First-principles data

According to HSE, K2CaSnS4 in P2/m has a formation energy of -1.3 eV atom⁻¹.
According to GGA-PBEsol, Co2SiGe2 in P-3m1 has a formation energy of -0.3 eV atom⁻¹.
According to SCAN, Sr2AuAs in R3m (remark: doubtful: it includes the strain energy of another functional's geometry) has a formation energy of -1.0 eV atom⁻¹.
At the PET-OMAD-S (machine-learned potential) level, In2TeS5 in P1 shows a formation energy of -0.3 eV atom⁻¹.
According to HSE, MgZrNi4 in F-43m has a formation energy of -0.3 eV atom⁻¹.
According to HSE, RbInC2O6 in R-3 has a formation energy of -1.7 eV atom⁻¹.
According to r²SCAN+rVV10, CaPb3Te2Br4 in Pm has a formation energy of -1.3 eV atom⁻¹.
According to WC, Li2HgGeS2Te2 in Fmm2 (remark: doubtful: it includes the strain energy of another functional's geometry) has a formation energy of -0.5 eV atom⁻¹.
At the HSE level, spinel magnesium orthogermanate (remark: doubtful: it includes the strain energy of another functional's geometry) shows a formation energy of -2.5 eV atom⁻¹.
According to LAK, Ca2HfZrGe2O10 in P-1 (remark: doubtful: it includes the strain energy of another functional's geometry) has a formation energy of -3.1 eV atom⁻¹.
At the PBEsol+SOC level, Rb3TaSe2Po2 in Fmm2 (remark: doubtful: it includes the strain energy of another functional's geometry) shows a formation energy of -0.7 eV atom⁻¹.
According to GGA-PBEsol, MgLu3O in Pm-3m has a formation energy of -1.2 eV atom⁻¹.